AuZn2Sn4 (R-3m), 119Sn Mössbauer spectrum by r²SCAN -> average isomer shift relative to CaSnO3 or SnO2 2.54 mm/s
Mg4Pt5Sn6 (R3m), 119Sn Mössbauer spectrum by r²SCAN -> average isomer shift relative to CaSnO3 or SnO2 1.79 mm/s
Sr3Mg2Sn4 (C2/m), 119Sn Mössbauer spectrum by r²SCAN -> average isomer shift relative to CaSnO3 or SnO2 1.99 mm/s
Sn3CrSe6 (R3), 119Sn Mössbauer parameters by r2SCAN+rVV10 -> average isomer shift relative to CaSnO3 or SnO2 2.77 mm/s
Sn2Mg2Ba (P4/nmm), 119Sn Mössbauer parameters by r²SCAN -> average isomer shift relative to CaSnO3 or SnO2 1.94 mm/s
ZrTi6Sn6 (P6/mmm), 119Sn Mössbauer spectrum by r²SCAN -> average isomer shift relative to CaSnO3 or SnO2 1.86 mm/s
Sn2Rh2NbTa (Pm), 119Sn Mössbauer parameters by r²SCAN -> average isomer shift relative to CaSnO3 or SnO2 1.43 mm/s
Sn3Ca5F (I4/mcm), 119Sn Mössbauer parameters by r²SCAN -> average isomer shift relative to CaSnO3 or SnO2 1.89 mm/s
Sn3PdSc3 (C2/m), 119Sn Mössbauer parameters by r²SCAN -> average isomer shift relative to CaSnO3 or SnO2 1.80 mm/s
Sn2AgSb3 (Cc), 119Sn Mössbauer parameters by r2SCAN+rVV10 -> average isomer shift relative to CaSnO3 or SnO2 2.09 mm/s
Sn3Ni2Mg3 (Cmcm), 119Sn Mössbauer parameters by r²SCAN -> average isomer shift relative to CaSnO3 or SnO2 1.89 mm/s
Sn4Ag3RhSr2 (P-4m2), 119Sn Mössbauer parameters by r²SCAN -> average isomer shift relative to CaSnO3 or SnO2 1.99 mm/s